gas-phase reaction Ru(C2H5)Cp(CO) + HOSiH2OSiH2OH → RuH(OSiH2OSiH2OH)(C2H5)Cp(CO), second reactant: a molecular model of a pair of neighbouring silanols; surface modeled: silica by transition-state theory with Eckart tunneling on PW6B95-D3(BJ)//ωB97X-D3(BJ) (remark: not checked against measurements; a proton relay through the neighboring OH wasn't searched, and can be far lower) → log10(k∞/cm³ molecule⁻¹ s⁻¹) at 100 °C -27.0, log10(k∞/cm³ molecule⁻¹ s⁻¹) at 200 °C -24.9, log10(k∞/cm³ molecule⁻¹ s⁻¹) at 300 °C -23.5, log10(k∞/cm³ molecule⁻¹ s⁻¹) at 400 °C -22.5